Computed values

When the band of the Si-O stretch of OH bonded to Si (mixed with the bend of OH bonded to Si; motion of the slab's own bonds; 5 modes per cell) at the reacting site before the step O-H* + Hf(OMe)4 → O-Hf(OMe)3* + MeOH on α-cristobalite SiO2(101) with 4.9 single silanols per nm² (1.6 nm² cell) is calculated with GGA-PBEsol (remark: such values missed their lab check in r2SCAN+rVV10), the harmonic vibrational frequency (intensity-weighted average) is 904 cm-1.

When the Mg$_{\mathrm{Si}}$–H$_{\mathrm{i}}$ complex in beta-silicon nitride (P6$_{3}$/m) (charge -1, C1 symmetry, local vibrational mode: the 3rd highest of 3 found about its light atoms, mostly of atoms other than the defect's H, in a phonon gap) is calculated with RPBE at r²SCAN's lattice (remark: its lab check passed, but had no case like this; further local modes may be missing; may lie within the host's longitudinal optical band), the mode frequency (harmonic) is 762 cm-1.

When the band of the symmetric C-H stretch of CH3 bonded to Si (one mode per cell) at the reacting site after the step SiH3CH3(g) → SiH2CH3* + H* (at an adatom and the nearest rest atom (bare Si and bare Si)) on clean Si(111)-2×2 with adatoms (1.5 nm² cell) is calculated with r²SCAN+rVV10 (remark: the product may have lower forms), the harmonic normal-mode frequency is 3018 cm-1, the ν$_{anh}$ (Morse estimate) is 2890 cm-1 and the harmonic wavenumber ν̃ of the deuterated analogue (D instead of H) is 2166 cm-1.

When the band of the O-H stretch of weakly hydrogen-bonded OH bonded to two Al (the lower in wavenumber of 2 such; one mode per cell) at the reacting site after the step O-H* + SiMe2(NMe2)2 → O-SiMe2(NMe2)* + HNMe2 on hydroxylated α-Al$_{2}$O$_{3}$(0001) surface with 15.3 bridging OH groups per nm² (1.4 nm² cell) is calculated with rev-vdW-DF2 (remark: such values missed their lab check in r2SCAN+rVV10; the product may have lower forms), the harmonic normal-mode frequency is 3722 cm-1.

When the point defect Si$_{\mathrm{Hf}}$ in monoclinic hafnium oxide (charge -1, C1 symmetry, local vibrational mode: the highest of 2, mainly a stretch of O-Si) is calculated with HSE06 at r²SCAN's lattice (remark: its lab check passed, but had no case like this), the mode frequency (harmonic) is 876 cm-1.